DFT results

| crystal | symmetry | system | theory | remark | vibrational energy ħω of N in the fixed host (lowest of three modes) [meV] | vibrational energy ħω of N in the fixed host (middle of three modes) [meV] | vibrational energy ħω of N in the fixed host (highest of three modes) [meV] |
|---|---|---|---|---|---|---|---|
| V | No. 229 | N in an interstitial position, ground-state configuration, N adjacent to 6 V | r2SCAN meta-GGA | run without spin, though r2SCAN would give the crystal moments | 65 | 65 | 91 |
| Rh | No. 225 | N bound to a monovacancy, N at a site neighboring 5 Rh | r2SCAN meta-GGA | - | 56 | 66 | 66 |
| AuAl2 | Fm-3m | N trapped at a vacancy of Au, N next to 4 Al | r2SCAN meta-GGA | - | 35 | 63 | 63 |